AgCuHgI₄ (P222, No. 16), indium incorporated on the mercury sublattice, 1 out of 4 by HSE06 hybrid DFT → calculated largest eigenvalue gap in the neighborhood of the Fermi level 0.962 eV, calculated energy gap between occupied and unoccupied states 0.223 eV, total spin magnetic moment of the cell 1 Bohr magnetons, maximum spin magnetic moment on a single atom 0.237 Bohr magnetons
ordered Si₀.₅Ge₂.₅N₄ (Pm, No. 6), carbon incorporated on the nitrogen sublattice (site 1 of 8), 1 out of 16 by DFT (PBEsol) (remark: doubtful) → calculated largest eigenvalue gap in the neighborhood of the Fermi level 0.944 eV
Al₃V₃N₈ (Pm, No. 6), neutral nitrogen vacancy defect (site 5 of 8), calculated in a cell of 28 atoms by DFT (PBEsol) (remark: doubtful: the moment doesn't fit the electron count, so bands are partly filled on this k-mesh) → calculated largest eigenvalue gap in the neighborhood of the Fermi level 0.572 eV, calculated energy gap between occupied and unoccupied states 0.000 eV
Li₂Mn₃NbO₈ (C2/m, No. 12), neutral oxygen vacancy defect (next to 1 Li and 3 Mn), calculated in a cell of 28 atoms by r2SCAN meta-GGA (remark: doubtful: the moment doesn't fit the electron count, so bands are partly filled on this k-mesh) → calculated largest eigenvalue gap in the neighborhood of the Fermi level 0.309 eV, calculated energy gap between occupied and unoccupied states 0.000 eV
ordered BiSbS₁.₅Te₁.₅, hafnium incorporated on the antimony sublattice (site 1 of 2) in a sheet, 1 out of 4 by HSE06 hybrid DFT → calculated largest eigenvalue gap in the neighborhood of the Fermi level 1.101 eV, calculated energy gap between occupied and unoccupied states 0.000 eV
beta-NaS (P6₃/mmc, No. 194), antimony incorporated on the sulfur sublattice, doped at 1 in 16, biaxially strained by +1% in the (0001) plane by HSE06 hybrid DFT → calculated largest eigenvalue gap in the neighborhood of the Fermi level 1.093 eV, calculated energy gap between occupied and unoccupied states 0.000 eV, total spin magnetic moment of the cell 1 Bohr magnetons, maximum spin magnetic moment on a single atom 0.304 Bohr magnetons
MgZn4S5 (R3m), I substituting for S (site 1 of 5), 20% I by DFT (PBE) → calculated largest eigenvalue gap in the neighborhood of the Fermi level 0.974 eV, calculated energy gap between occupied and unoccupied states 0.000 eV
MoS₂, two-dimensional crystal by DFT-LDA → calculated largest eigenvalue gap in the neighborhood of the Fermi level 1.810 eV, calculated energy gap between occupied and unoccupied states 1.810 eV